DFT results

InGaZnO4 (amorphous, low density, 5.24 g/cm³), Ga atom (bonded to 5 O at 1.84 to 2.13 Å), defect-free quenched configuration #2 by r²SCAN with semicore states (remark: such values missed their lab check; a learned potential made the glass) => ⁷¹Ga NMR quadrupolar coupling parameter C_Q -21.3 MHz